{"formula": "orthorhombic RbFeO₂", "xc": "r2SCAN+U shifted to the HSE06 gap", "refractive index at 589 nm (along a)": 1.89, "refractive index at 589 nm (along b)": 1.89, "refractive index at 589 nm (along c)": 1.91}
{"formula": "trigonal NaYSnCl₆", "sg": "P3̄1c", "xc": "r2SCAN+rVV10 shifted to the HSE06 gap", "refractive index at 589 nm (across c)": 1.95, "refractive index at 589 nm (along c)": 1.93}